Calculated properties

1. intermetallic Ir₂Ni (space group P3̄m1), fixed Co₂Ni cell: DFT (PBEsol) N(E) within ~0.2 eV of EF 0.932 states/eV per atom, average band velocity magnitude at EF 5.155 10⁵ m/s
2. Ba2ZrNbO6 (space group P4/mmm): r2SCAN meta-GGA N(E) within ~0.2 eV of EF 0.239 states/eV per atom